First-principles data

Compound  Space group  Case  Method  Remark  Step formation energy E$_{step}$ per unit cell along the step [meV]  Step line energy [meV/Å]
W  Im-3m  step along [01-1] (that of faces tilted towards (111)) on the (211) surface, unreconstructed, one layer high, from the vicinal (433) surface with terraces 6.4 Å wide  PBEsol  the same calculation in r2SCAN+rVV10 missed its lab check; not converged with the slab's thickness or the k-mesh; depends on the convention for the terraces' area, here their perpendicular projection  379  84.8
iridium  Fm$\bar{3}$m  step running along the [1$\bar{1}$2] direction on the (110) facet, obtained from the unreconstructed stepped (5 3 $\bar{1}$) surface with single-layer steps and 4.4 Å terraces  PBEsol  the same calculation in r2SCAN+rVV10 missed its lab check  345  73.4
Ti  P63/mmc  open step along [1-100] on the (0001) surface, unreconstructed, one layer high, from the vicinal (11-29) surface with terraces 6.5 Å wide, mean of two alternating steps  RPBE on rescaled PBEsol geometries  the same calculation in r2SCAN+rVV10 missed its lab check  441  85.8